DFT-HSE06 run on fergusonite YNbO4 (space group C2/c), La_Y, 1-in-8 replacement finished: computed widest band gap in the vicinity of the Fermi level = 5.280 eV, computed occupied-unoccupied gap = 5.280 eV [measured: undoped YNbO4 (C2/c): band gap 4.1 eV]
DFT-r2SCAN run on In2Ga3As4Sb (space group Cm) finished: unit cell dimension a = 7.273 Å, b-axis length = 21.00 Å, lattice constant c = 4.196 Å